DFT results

formula; symmetry; system; functional; remark; result
Mg2CdHgTe4; I-4; Sb substituting for Te, 1 in 16; WC; doubtful; "net spin magnetic moment per cell 0.994 μB; maximum site-projected spin moment 0.400 μB"
silver zinc chloride (Ag₂ZnCl₄); I-4, tetragonal; Se incorporated on the Cl sublattice, 5% Se doping; r²SCAN; -; "net spin magnetic moment per cell 1 μB; maximum site-projected spin moment 0.364 μB"
LuH2O2Cl; Pnma; P substituting for O (site 1 of 2), 1 in 16; r2SCAN+D3(BJ)-ATM; -; net spin magnetic moment per cell 1 μB
Sr₃Bi₂S₄Te₂; R-3m, rhombohedral; neutral Bi-on-Te antisite defect, 33-atom supercell; r2SCAN+D3(BJ)-ATM; doubtful: the moment doesn't fit the electron count, so bands are partly filled on this k-mesh; "net spin magnetic moment per cell 0.556 μB; maximum site-projected spin moment 0.112 μB"
monoclinic Gd₂O₃; C2/m, monoclinic; La incorporated on the Gd sublattice (site 2 of 3), on 1 of 12 sublattice sites; PBEsol; -; "net spin magnetic moment per cell 77 μB; maximum site-projected spin moment 6.778 μB"
VWMoMn; F-43m; neutral V-on-Mn antisite, 32-atom cell; PBEsol; doubtful: the moment doesn't fit the electron count, so bands are partly filled on this k-mesh; "net spin magnetic moment per cell 0.652 μB; maximum site-projected spin moment 0.175 μB"
NaAgIn2Te4; I-4; neutral Ag-on-In antisite (site 2 of 2), 32-atom cell; r2SCAN+D4; doubtful: the moment doesn't fit the electron count, so bands are partly filled on this k-mesh; "net spin magnetic moment per cell 1.19 μB; maximum site-projected spin moment 0.119 μB"
2H-CuAlO₂; -; Fe incorporated on the Al sublattice, on 1 of 8 sublattice sites; PBEsol+SOC; -; "net spin magnetic moment per cell 4.969 μB; maximum site-projected spin moment 3.886 μB; magnitude of the largest atomic orbital magnetic moment 0.042 μB"